compound  symmetry  method  volume [Å³/atom]
tetragonal BaGeAs2  I-42d  r2SCAN meta-GGA  28.5
hexagonal CaGa2AlON3  P6_3mc  r2SCAN meta-GGA  11.8
K2HfO3  Cmc21  r2SCAN meta-GGA  17.6
tetragonal TaMo8Fe  P4mm  r2SCAN meta-GGA  15.5